| Formula | Space group | Case | Method | Remark | Substitution energy [eV] |
|---|---|---|---|---|---|
| Ba2WO5 | Pnma | Se substituting for O (site 3 of 4), 1 in 20 | rVV10 | doubtful: it includes the strain energy of another functional's geometry | 4.42 |
| Ba2ZnO3 | C2/c | B substituting for Zn, 1 in 4 | DFT-PBEsol | doubtful | -0.36 |
| BaCuAs | I4_1md | S substituting for As, 1 in 10 | PET-OMAD-S (machine-learned potential) | - | -0.95 |
| karrooite (MgTi2O5) | Cmcm | Ir substituting for Ti, 1 in 12 | DFT-PBEsol | - | 8.47 |
| Ta2Si | I4/mcm | Ni substituting for Ta, 1 in 16 | PET-OMat-S (machine-learned potential) | - | 1.31 |
| ZrTi4Ir | C2/m | Hf substituting for Ti (13-fold site), 1 in 24 | PET-MAD-S 1.6 (machine-learned potential) | - | 0.33 |
| VHf2TaC4 | R-3m | Ti substituting for Hf, 1 in 8 | MS-PBEl | doubtful: it includes the strain energy of another functional's geometry | 0.16 |
| Cu2ZnIn2S5 | P1 | Tl substituting for In (site 1 of 2), 1 in 8 | DFT (LDA) | doubtful: it includes the strain energy of another functional's geometry | 1.11 |
| AgCu2TiS4 | I-42m | P substituting for S, 1 in 16 | r²SCAN+SOC | doubtful: it includes the strain energy of another functional's geometry | 1.51 |
| BaTiO3 | Amm2 | Cr substituting for Ti, 1 in 8 | DFT-PBEsol | - | 4.24 |
| Hf2Zr2N3 | P-1 | S substituting for N (next to 2 Hf and 4 Zr), 1 in 12 | DFT-PBEsol | - | 2.11 |
| Pb2ZrTiO6 | R3m | Ga substituting for Ti, 1 in 4 | r²SCAN+rVV10+SOC | - | 5.93 |